First-principles data

MgCd2ZnSO3 [Pm], -0.8% uniaxial strain along [010] by HSE06 (remark: without LO-TO splitting) -> top optical phonon 531 cm-1
cubic AlO₆Sr₂Ti [Fm3̄m] by LDA -> density of states within about 0.2 eV of the Fermi level 0.425 states/eV per atom